When CuZn3O4 (space group C2/m) (-0.5% biaxial strain in the (001) plane) is calculated with PET-OMat-S (machine-learned potential), the E_strained − E_unstrained is 0.461 meV atom⁻¹ and the average in-plane stress (σxx + σyy)/2 (tensile > 0) is -1.440 GPa.
We ran r²SCAN on epsilon-iron monosilicide (space group P213) (+2% biaxial strain in the (111) plane) and found that its E_strained − E_unstrained is 13.54 meV atom⁻¹ and its average in-plane stress (σxx + σyy)/2 (tensile > 0) is 9.918 GPa.
We ran GGA-PBE on indium gallium zinc oxide (space group R3m) (-1.5% uniaxial strain along [1-100]) and found that its E_strained − E_unstrained is 1.342 meV atom⁻¹ and its σ_uniaxial (tensile > 0) is -2.223 GPa.
When La2AlNiO6 (space group P4/mmm) (+1% biaxial strain in the (001) plane, other dimensions held) is calculated with GGA-PBEsol, the E_strained − E_unstrained is 3.021 meV atom⁻¹ and the average in-plane stress (σxx + σyy)/2 (tensile > 0) is 4.778 GPa.
When IrPt2PdSi4 (space group Pm) (+3% uniaxial strain along [001], other dimensions held) is calculated with MACE-MPA-0 (machine-learned potential), the E_strained − E_unstrained is 11.60 meV atom⁻¹ and the σ_uniaxial (tensile > 0) is 7.960 GPa.
When TaWMoN3 (space group R3) (+0.75% biaxial strain in the (0001) plane) is calculated with PET-MAD-S 1.6 (machine-learned potential), the E_strained − E_unstrained is 1.952 meV atom⁻¹ and the average in-plane stress (σxx + σyy)/2 (tensile > 0) is 4.042 GPa.
When 2H-tungsten(IV) selenide (-4.5% biaxial strain in the (0001) plane, other dimensions held) is calculated with PBE+D3(BJ), the E_strained − E_unstrained is 67.15 meV atom⁻¹ and the average in-plane stress (σxx + σyy)/2 (tensile > 0) is -13.22 GPa.
We ran PET-OMAD-S+D3(BJ) (machine-learned potential) on AlBN2 (space group P-4m2) (+1% biaxial strain in the (100) plane) and found that its E_strained − E_unstrained is 3.343 meV atom⁻¹ and its average in-plane stress (σxx + σyy)/2 (tensile > 0) is 6.514 GPa.
When Nb2WTiO8 (space group Pm) (+1.6% biaxial strain in the (001) plane, other dimensions held) is calculated with GGA-PBE (remark: doubtful), the E_strained − E_unstrained is 8.293 meV atom⁻¹.
When MgZnO2 (space group Pmn21) (+3% uniaxial strain along [001], other dimensions held) is calculated with GGA-PBE, the E_strained − E_unstrained is 5.889 meV atom⁻¹ and the σ_uniaxial (tensile > 0) is 5.372 GPa.
When Ir3Co7 (space group P3m1) (+0.5% biaxial strain in the (0001) plane) is calculated with PET-OMat-S (machine-learned potential), the E_strained − E_unstrained is 0.835 meV atom⁻¹ and the average in-plane stress (σxx + σyy)/2 (tensile > 0) is 2.159 GPa.
When alpha-cristobalite silicon dioxide (space group P41212) (+1.2% biaxial strain in the (001) plane) is calculated with GGA-PBEsol, the E_strained − E_unstrained is 0.187 meV atom⁻¹ and the average in-plane stress (σxx + σyy)/2 (tensile > 0) is 0.593 GPa.
We ran optB88-vdW on Y3C2Br (space group P-3m1) (+1.5% biaxial strain in the (0001) plane) and found that its E_strained − E_unstrained is 5.865 meV atom⁻¹ and its average in-plane stress (σxx + σyy)/2 (tensile > 0) is 3.126 GPa.
We ran optB88-vdW on W2MoSi6 (space group C222) (-1.5% uniaxial strain along [001]) and found that its E_strained − E_unstrained is 3.140 meV atom⁻¹ and its σ_uniaxial (tensile > 0) is -4.944 GPa.
We ran GGA-PBEsol on Ga4SbP3As2 (space group Cm) (+1% biaxial strain in the (001) plane) and found that its E_strained − E_unstrained is 0.983 meV atom⁻¹ and its average in-plane stress (σxx + σyy)/2 (tensile > 0) is 0.763 GPa.
We ran GFN1-xTB (tight binding) on Pb4SnSe5 (space group I4/mmm) (+2.4% biaxial strain in the (001) plane, other dimensions held) and found that its E_strained − E_unstrained is 25.60 meV atom⁻¹ and its average in-plane stress (σxx + σyy)/2 (tensile > 0) is 6.348 GPa.
We ran GGA-PBE on ordered Hf0.5Zr0.25Ti0.25O2 (space group C222) (+1.2% biaxial strain in the (001) plane) and found that its E_strained − E_unstrained is 2.150 meV atom⁻¹ and its average in-plane stress (σxx + σyy)/2 (tensile > 0) is 2.131 GPa.
When ordered Cd0.4Hg0.4Zn0.2Te (space group R3m) (+1.5% biaxial strain in the (0001) plane, other dimensions held) is calculated with Stillinger-Weber (force field), the E_strained − E_unstrained is 4.822 meV atom⁻¹ and the average in-plane stress (σxx + σyy)/2 (tensile > 0) is 1.530 GPa.
We ran MACE-MPA-0 (machine-learned potential) on lutetium disilicate (space group C2/m) (+1% biaxial strain in the (010) plane) and found that its E_strained − E_unstrained is 2.043 meV atom⁻¹ and its average in-plane stress (σxx + σyy)/2 (tensile > 0) is 2.561 GPa.
We ran GGA-PBE on Sn2Si4CGe5 (space group P1) (+1.5% shear strain between [001] and [010]) (remark: doubtful: it relaxed to a cell whose proportions differ from the given one's by over 8%) and found that its E_strained − E_unstrained is 0.721 meV atom⁻¹ and its tangential stress is 0.716 GPa.
When polar orthorhombic zirconium oxide (-1% biaxial strain in the (001) plane) is calculated with rigid-ion Morse (force field), the E_strained − E_unstrained is 4.521 meV atom⁻¹ and the average in-plane stress (σxx + σyy)/2 (tensile > 0) is -6.437 GPa.
We ran PET-MAD-S 1.6 (machine-learned potential) on a 2D sheet of ordered AlSe0.5S0.5 (+1.5% biaxial strain in its plane) and found that its E_strained − E_unstrained is 4.492 meV atom⁻¹ and its average in-plane stress σ2D (+ tensile, − compressive) is 1.591 N/m.
When CsRb3H4 (space group Pm-3m) (+1.5% uniaxial strain along [110]) is calculated with GGA-PBEsol, the E_strained − E_unstrained is 0.314 meV atom⁻¹ and the σ_uniaxial (tensile > 0) is 0.280 GPa.
We ran GGA-PBE on a 2D sheet of GST-124 (+2% uniaxial strain along a shortest lattice vector) and found that its E_strained − E_unstrained is 2.020 meV atom⁻¹ and its uniaxial stress (tension positive) is 1.552 N/m.
When Ni3SeO6 (space group R3) (+1% biaxial strain in the (10-10) plane) is calculated with PET-OMat-S (machine-learned potential) (remark: not the ground state), the E_strained − E_unstrained is 1.737 meV atom⁻¹ and the average in-plane stress (σxx + σyy)/2 (tensile > 0) is 2.741 GPa.
When ordered In0.5Ga0.5Sb (space group P3m1) (+1% biaxial strain in the (0001) plane) is calculated with PET-OMat-S+D3(BJ) (machine-learned potential), the E_strained − E_unstrained is 1.803 meV atom⁻¹ and the average in-plane stress (σxx + σyy)/2 (tensile > 0) is 0.891 GPa.
We ran PET-OMAD-S (machine-learned potential) on ordered KTa0.5Nb0.5O3 (space group R3m) (+4.5% biaxial strain in the (0001) plane, other dimensions held) and found that its E_strained − E_unstrained is 46.13 meV atom⁻¹ and its average in-plane stress (σxx + σyy)/2 (tensile > 0) is 11.03 GPa.
We ran GGA-PBE on B20 ruthenium monosilicide (+1.5% uniaxial strain along [001]) and found that its E_strained − E_unstrained is 1.470 meV atom⁻¹ and its σ_uniaxial (tensile > 0) is 2.472 GPa.
When ordered PdGe0.5Si0.5 (space group Pmc21) (+0.75% shear strain between [001] and [010]) is calculated with SevenNet-0 (machine-learned potential), the E_strained − E_unstrained is 0.104 meV atom⁻¹ and the tangential stress is 0.288 GPa.
We ran MACE-MPA-0+D3(BJ) (machine-learned potential) on 1T-HfS2 (space group P-3m1) (-1% biaxial strain in the (0001) plane) and found that its E_strained − E_unstrained is 2.513 meV atom⁻¹ and its average in-plane stress (σxx + σyy)/2 (tensile > 0) is -1.902 GPa.
We ran rVV10 on ordered W0.5Mo0.5STe (space group P-6m2) (-1.6% biaxial strain in the (0001) plane) and found that its E_strained − E_unstrained is 6.655 meV atom⁻¹ and its average in-plane stress (σxx + σyy)/2 (tensile > 0) is -3.192 GPa.
We ran PET-OMat-S (machine-learned potential) on MgCoO2 (space group Pmmm) (+1% biaxial strain in the (100) plane) and found that its E_strained − E_unstrained is 1.849 meV atom⁻¹ and its average in-plane stress (σxx + σyy)/2 (tensile > 0) is 3.035 GPa.